First-principles data

DFT-r2SCAN predicts that Mg3PtAu (Fmmm) has a states at the Fermi level per eV per atom of its element (Pt 5d) of 0.12 and a states at the Fermi level per eV per atom of its element (Au 5d) of 0.063.
DFT-r2SCAN gives TaRhPt2 (I4/mmm, #139) a states at the Fermi level per eV per atom of its element (Ta 5d) of 0.29, a states at the Fermi level per eV per atom of its element (Rh 4d) of 0.82 and a states at the Fermi level per eV per atom of its element (Pt 5d) of 0.41.
DFT-r2SCAN gives Ca2Ni4InSn3 (P-4m2) a states at the Fermi level per eV per atom of its element (Ca 3d) of 0.42, a states at the Fermi level per eV per atom of its element (Ni 3d) of 0.60, a states at the Fermi level per eV per atom of its element (In 5s) of 0.051, a states at the Fermi level per eV per atom of its element (In 5p) of 0.47, a states at the Fermi level per eV per atom of its element (Sn 5s) of 0.048 and a states at the Fermi level per eV per atom of its element (Sn 5p) of 0.49.
DFT-r2SCAN gives Ta2Cr3Ga (R-3m, #166) a states at the Fermi level per eV per atom of its element (Ta 5d) of 0.52, a states at the Fermi level per eV per atom of its element (Cr 3d) of 0.62, a states at the Fermi level per eV per atom of its element (Ga 4s) of 0.047 and a states at the Fermi level per eV per atom of its element (Ga 4p) of 0.16.
DFT-r2SCAN predicts that Y2Ni3Ga5 (Ibam, #72) has a states at the Fermi level per eV per atom of its element (Y 4d) of 0.56, a states at the Fermi level per eV per atom of its element (Ni 3d) of 0.50, a states at the Fermi level per eV per atom of its element (Ga 4s) of 0.028 and a states at the Fermi level per eV per atom of its element (Ga 4p) of 0.29.
r²SCAN+rVV10 predicts that Ba4GaI2Br (P2/m, #10) has a states at the Fermi level per eV per atom of its element (Ba 5d) of 0.51, a states at the Fermi level per eV per atom of its element (Ga 4s) of 0.003, a states at the Fermi level per eV per atom of its element (Ga 4p) of 0.69, a states at the Fermi level per eV per atom of its element (I 5p) of 0.023 and a states at the Fermi level per eV per atom of its element (Br 4p) of 0.015.
DFT-r2SCAN gives VNiPd6 (P4/mmm, #123) a states at the Fermi level per eV per atom of its element (V 3d) of 1.00, a states at the Fermi level per eV per atom of its element (Ni 3d) of 1.32 and a states at the Fermi level per eV per atom of its element (Pd 4d) of 0.73.
r²SCAN+rVV10 gives GeTaS3 (Pnma) a states at the Fermi level per eV per atom of its element (Ge 4s) of 0.033, a states at the Fermi level per eV per atom of its element (Ge 4p) of 0.15, a states at the Fermi level per eV per atom of its element (Ta 5d) of 0.92 and a states at the Fermi level per eV per atom of its element (S 3p) of 0.13.